Simulation summary

* lead titanium oxide Pb3TiO6 (space group R3): r²SCAN density 9.22 g/cm³, energy above competing phases 57 meV/atom, cohesive energy 4.79 eV/atom
* SmIrSi3 (space group I4mm): r²SCAN density 8.14 g/cm³, energy above competing phases -25 meV/atom, states at Fermi level 0.27 per eV per atom
* intermetallic KNa2 (space group P63/mmc): r²SCAN density 0.95 g/cm³, energy above competing phases -3 meV/atom, cohesive energy 1.00 eV/atom, states at Fermi level 0.56 per eV per atom
* GaSbO4 (space group P-421m): r2SCAN+rVV10 density 6.61 g/cm³, energy above competing phases -105 meV/atom, cohesive energy 4.74 eV/atom; vs observed: GaSbO4 (rutile, P42/mnm): density 6.54 g/cm³
* Mg(CN)2 (space group P-43m): r²SCAN density 1.07 g/cm³, energy above competing phases 458 meV/atom, cohesive energy 5.45 eV/atom
* cerium tantalum carbide CeTaC2 (space group Pmmn): r²SCAN density 9.41 g/cm³, energy above competing phases 94 meV/atom, cohesive energy 7.25 eV/atom, states at Fermi level 0.86 per eV per atom
* scandium titanium vanadium germanide ScTiV2Ge2 (space group P4mm): r²SCAN density 5.89 g/cm³, cohesive energy 4.94 eV/atom, states at Fermi level 0.775 per eV per atom
* Sr3Ca3(BO3)4 (space group R32): r²SCAN density 3.70 g/cm³, energy above competing phases 14 meV/atom, cohesive energy 6.31 eV/atom